Computed values

| Formula | Symmetry | Case | Theory | Result |
|---|---|---|---|---|
| hexagonal Zr3Nb2Ga3B | P6_3/mcm | (11-20) surface plane | r2SCAN | work function Φ 4.2 eV |
| BaSm2MgO5 | P4/mbm | - | r2SCAN | G-modulus 68.9 GPa; elastic modulus 175 GPa |